{"compound": "monoclinic Hf2CoIrBi2", "space_group": "Pm, monoclinic", "method": "DFT (r2SCAN)", "electron density-of-states effective mass [m_0]": 0.14, "Nc at room temperature [cm⁻³]": 1.3e+18, "energy separation to the next conduction band [eV]": 0.45, "effective mass (holes) [m_0]": 0.62, "density of states effective mass of holes [m_0]": 1.0, "effective density of states in the valence band at room temperature [cm⁻³]": 2.5e+19}